Computed values

| crystal | symmetry | method | energy relative to the Pmm2 ordering [meV/atom] |
|---|---|---|---|
| Sn3GeO8 | Immm | DFT (PBE) | -6.743 |